DFT results

| Compound | Symmetry | Case | Theory | Remark | Result |
|---|---|---|---|---|---|
| NiPdCu4Zn6 | I4/mmm | - | HSE06 | doubtful: it includes the strain energy of another functional's geometry | formation energy -0.21 eV/atom |
| Ba3Rh4Sn4 | I-42m | - | r2SCAN | - | cell parameter a 8.263 Å; c 8.258 Å |
| Hf2RuSi2 | C2/m | - | PBEsol | - | Debye temperature from elastic constants 400.6 K |
| KVHFCl2 | Pmmm | - | HSE06 | - | maximum local spin moment 1.878 Bohr magnetons |
| Hf4MnRh3 | P4/mmm | - | r2SCAN | without LO-TO splitting | top zone-centre optical mode 234 1/cm |
| (100) NiTaO4 surface | I41md | 9.8 Å film | HSE06 | - | CBM depth below vacuum 6.89 eV |
| (010) CdSbO2Cl surface | P21/m | 10.0 Å film | HISS+SOC | - | CBM depth below vacuum 2.69 eV |
| Ni2Sn3 | - | (0001) thin film, about 11 Å thick, with Au for the outermost Ni | HSE12 | - | calculated band gap Eg 0.00 eV |
| Ba2YZrO6 | C2/m | Cl atom occupying an O lattice site (ClO) (5-fold site), 1 in 18 | HISS | - | N(E) within ~0.4 eV of EF 0.532 states/eV per atom |
| MgHfSb | Fmmm | - | PBEsol | - | calculated band gap Eg 0.00 eV |
| Sc4AlN3 | P63/mmc | - | PBEsol | - | N(E) within ~0.4 eV of EF 0.283 states/eV per atom |
| AsSeCl | P3m1 | sheet, 2 layers | PBEsol+D3(BJ)+SOC | - | mh* (harmonic average over directions) 0.756 m_e |
| LaNi3PtGa6 | Amm2 | - | r2SCAN | - | V/N 15.6 Å3/atom |
| Ca4Ag2ZnGa | R-3m | Au substituting for Ag, 1 in 8 | PBEsol | - | substitutional energy -0.93 eV |
| (100) TiGeO4 surface | C2/m | 14.0 Å film | TASK | - | CBM depth below vacuum 3.58 eV |
| Sr2Rh4Sn3Sb | C222 | Ga atom occupying a Sn lattice site (GaSn) (5-fold site), 1 in 9 | LDA | - | N(E) within ~0.4 eV of EF 0.559 states/eV per atom |
| (0001) MgNiO3 surface | R-3 | 13.5 Å film | r2SCAN+rVV10 | - | VBM depth below vacuum 7.65 eV |
| Ag2InSe2S | Cc | - | SCAN+rVV10 | - | N(E) within ~0.4 eV of EF 0.516 states/eV per atom |
| (010) barium trisulfide surface | Aea2 | 8.6 Å film | PBEsol+D3 | - | VBM depth below vacuum 4.46 eV |
| NbIr8 | I4/mmm | (110) surface, 17.4 Å film | r2SCAN | - | mean NN distance 2.694 Å; vertical distance between the film's topmost and bottommost nuclei 15.34 Å; separation of the closest pair of atoms 2.656 Å |
| Sc2Ni6Si | - | (0001) thin film, about 11 Å thick (on the ordered crystal's own axes) | HSE06 | - | calculated band gap Eg 0.00 eV |
| In3N2P | Cmc21 | Ti atom occupying an In lattice site (TiIn) (site 3 of 3), 1 in 12 | PBEsol | - | substitutional energy -1.79 eV |
| Ba3SnN | P63/mmc | neutral Ba vacancy, 30-atom cell, from the pure elements | optPBE-vdW | doubtful: it includes the strain energy of another functional's geometry | defect formation enthalpy ΔHf 2.67 eV |
| (010) MgCdSSe surface | Cm | 6.3 Å film | LDA | - | CBM depth below vacuum 3.95 eV |
| PdAuIn2 | P4/mmm | - | BEEF-vdW | doubtful: it includes the strain energy of another functional's geometry | formation energy -0.24 eV/atom |
| (010) PbGe2F6 surface | C2/m | 10.4 Å film | OFR2 | - | CBM depth below vacuum 2.27 eV |
| (100) Cd3Zn2Se2Te3 surface | Imm2 | 6.5 Å film | optB88-vdW | - | calculated minimum direct energy gap 1.280 eV |
| HfNb2B4 | Immm | - | r2SCAN | - | optical reflectance for 589 nm light 53.20 %; refractive index at 589 nm 3.425; refractive index at 193 nm 1.929; Im(ñ) at 193 nm 2.172 |
| (100) LaPt2Zn4 surface | P42/mnm | 11.3 Å film | HSE06 | doubtful: it includes the strain energy of another functional's geometry | surface energy σ 1.51 J m-2 |
| Ag2HgSe2 | C2/m | - | HSE06 | - | calculated largest energy gap near the Fermi level 1.479 eV; calculated energy of the lowest unoccupied state relative to the highest occupied state 1.479 eV |
| HfZrSbAs | P-3m1 | neutral Hf-on-Sb antisite defect (HfSb), 32-atom cell, from the pure elements | r2SCAN | - | defect formation enthalpy ΔHf 5.04 eV |
| Hf2NiZnN | P4/nmm | (100) surface, 11.9 Å film | HSE12 | - | calculated band gap Eg 0.00 eV |